Computed values

Q: What does optB88-vdW//rev-vdW-DF2 give for the reaction MeCpH* → (MeCp)* + H* on Ru(0001) (MeCpH: 1-methylcyclopentadiene) (remark: the same calculation in rev-vdW-DF2 missed its lab check)?
A: The energy barrier for the surface reaction from the adsorbed initial state is 0.32 eV and the E_a,app (from the gas-phase reactant) is -1.94 eV.

Task: estimate the RPBE//rev-vdW-DF2 result for the reaction Mo(CH2CHCHCH2)2* → Mo(CH2CHCHCH2)* + CH2CHCHCH2* on Mo(110) (remark: the barrier may be too low, as DFT didn't follow the whole path; the barrier may be far too high, as the path may not begin at the reactant's lowest pose).
Answer: energy barrier for the surface reaction from the adsorbed initial state 0.92 eV